DFT results

1. TlIn₅S₇ (P2₁/m, No. 11): DFT (r2SCAN) EFG V_zz (Tl) 5.47 ×10²¹ V/m², η_Q(Tl) 0.19